Crystal & Space group & System & Theory & Cell length a [Å] & c lattice constant [Å] & Doped-site bond distance d_avg, averaged over the 4 nearest neighbours [Å] & Change in average atomic volume [%] \\
\hline
ZnGaPS & R3m & N substituting for S, 1 in 7 & DFT-r2SCAN & 3.783 & 18.65 & 1.967 & -3.524 \\